Computed values

## orthorhombic Zn$_{2}$Lu in Imma, no. 74
PET-OMAD-S (machine-learned potential) results
volume: 18.2 Å³ per atom